DFT results

Task: estimate the DFT-PBEsol result for the (331) face of Cr3Nb3N (Fd-3m) (nonmagnetic calculation).
Answer: surface energy 3.07 J/m2